{"compound": "3C-SiC", "system": "Au substituting for Si, 3C polytype, charge -2, spin 1/2, about Cs symmetry, nucleus: Au with 4 C at 2.14 to 2.15 Å, part of the defect, 2.14 Å from the atom with the most spin", "method": "PBEsol on HSE06 geometries", "remark": "transition-metal guests' couplings missed their lab check; the orbital term is left out, and may be large", "isotropic ¹⁹⁷Au hyperfine coupling a [MHz]": -29.8, "axial ¹⁹⁷Au hyperfine coupling b (A∥ = a + 2b) [MHz]": 13.6}